wurtzite GaN with 41.7% Sc on the cation sublattice, (0001) film, +3% epitaxial strain, one Ga<sub>28</sub>Sc<sub>20</sub>N<sub>48</sub> SQS supercell; r²SCAN+rVV10 (remark: not checked against measurements); lattice constant a: 3.433 Å; lattice constant c: 4.954 Å